First-principles data

Formula & Space group & Case & Functional & Remark & Result \\
\hline
HfZrO4 & Pc & Ga on Hf's site next to a vacancy of O, polar orthorhombic phase, Hf and Zr in alternate (001) planes, charge -3, on the O site with 2 Hf at 2.04 to 2.14 Å and 1 Zr at 2.17 Å, atom: Hf with 6 O at 2.06 to 2.40 Å and 1 Ga at 2.81 Å, 2.1 Å from the defect & HSE06 ΔSCF on r2SCAN geometries & such values missed their lab check, which had only other elements; the frozen core may make Hf's shifts 10 to 20% too large & Hf 4f binding energy shift with respect to the pristine bulk -1.55 eV \\
gas-phase reaction Ru(tmm)(CO)2 + C6H5OH → RuH(OC6H5)(tmm)(CO)2 & - & second reactant: a molecular model of a phenolic hydroxyl; surface modeled: an oxidised carbon mask, or a resist; tmm: trimethylenemethane & ωB97M-V//ωB97X-D3(BJ) & - & Eckart tunneling correction factor for the highest transition state on the singlet pathway at 100 °C 1; Eckart tunneling correction factor for the highest transition state on the singlet pathway at 200 °C 1; Eckart tunneling correction factor for the highest transition state on the singlet pathway at 300 °C 1; Eckart tunneling correction factor for the highest transition state on the singlet pathway at 400 °C 1 \\
earliest intermediate in the hydrolysis under H$_3$O⁺ acid of the Si-O bond joining SiF$_3$ to OSiH$_3$ (a SiO$_2$ cluster model) in water & - & 1 further explicit water, etchant at 1 mol/L, associative path; at this point: adduct & B3LYP-D4/C-PCM & - & d(Si–O) for the bond to the leaving group 1.655 Å \\
Q³ α-cristobalite SiO$_2$(101) surface (4.9 SiOH nm⁻²) & - & band of the O-H stretch of weakly hydrogen-bonded OH bonded to Si (the higher in wavenumber of 2 such; 3 modes per cell) at the reacting site before the step Al-O-H* + HfCl4 → Al-O-HfCl3* + HCl (earlier: AlMe3 monomer binds at O-H and loses Me as CH4, then H2O replaces the grafted group's Me with OH, releasing CH4 (twice)), supercell cross-section 1.6 nm² & PBEsol & not checked against measurements & absolute IR intensity A per cell (E-field perpendicular to the surface) 78 km/mol \\
HI* dissociation to H* + I* on Si-terminated tetragonal MoSi$_2$(112) at a preadsorbed I density of 6.5 nm⁻² & - & cell cross-section 1.24 nm^2 & r2SCAN+rVV10//rev-vdW-DF2 & the same calculation in rev-vdW-DF2 missed its lab check on clean surfaces' barriers; the layer has a lower arrangement that the search missed; the surface itself rearranges & E$_{TS}$ − E(gas-phase reactant) 0.11 eV; change in apparent activation energy relative to the clean surface, both measured from the gas phase 0.38 eV \\
dissociation of adsorbed N$_2$H$_4$ into adsorbed NH$_2$NH and H on NH-precovered Ir(211) (9.1 NH per nm²) & - & cell cross-section 1.09 nm^2 & harmonic transition-state theory on r2SCAN+rVV10//rev-vdW-DF2 & the same calculation in rev-vdW-DF2 missed its lab check on clean surfaces' barriers; the layer rearranges into a higher form than its reference, and a lower one may exist; any barrier to entering the layer is left out & log10(s$_r$) at 300 °C, with s$_r$ the reactive sticking coefficient without blocking by the layer -2.3 \\
cubic lanthanum sesquioxide & - & nitrogen interstitial (N$_\text{i}$), Δμ$_i$ = 0 for all elements, relative to the elemental phases & rev-vdW-DF2 with HSE06 band edges & a lower state may be missing; not checked against measurements & formation energy for E$_F$ in the middle of the band gap 3.02 eV; q minimizing the formation energy E$_f$(q) at E$_F$ = E$_g$/2 above the VBM -1 e \\
amorphous InGaZnO4 of low density (4.75 g/cm³) & - & In atom (neighbours O at 2.15, 2.17, 2.20, 2.21, 2.35 and 2.55 Å; H at 2.33 Å; nearest metal Ga at 3.07 Å; 2.15 Å from the defect) at an O vacancy holding one H (charge 0; as H on metal; the missing O was bonded to 1 In and 3 Zn; nearest metals Zn at 1.8 Å, Zn at 1.9 Å, In at 2.1 Å, Zn at 2.3 Å and Zn at 3.4 Å) & r2SCAN & a learned potential made the glass; this form is never the stable one in HSE06 & l = 0 component of the spin population in the atom's PAW augmentation sphere 0.003 electrons; spin-up minus spin-down p occupancy of the atom's PAW sphere 0.001 electrons; net spin of d character in the atom's projector augmented-wave sphere 0.001 electrons \\